Computed values

orthorhombic CdTiO3 (No. 26) / DFT-r2SCAN / nearest neighbours (Ti–O) 1.89 Å / nearest neighbours (Cd–O) 2.23 Å